At the rev-vdW-DF2 level, the reaction Ru(CH3)(Cp)* → Ru(CH3)* + (Cp)* on Ru(0001) (remark: DFT didn't follow the whole path) shows a TS Ru···C distance (bond cleavage) of 3.33 Å, a magnitude of the TS imaginary frequency with the slab atoms held fixed of 87 cm^-1, a Bader charge on the adsorbate in the transition state (net) of -0.43 e and a ΔZPE‡ (forward) of 0.02 eV.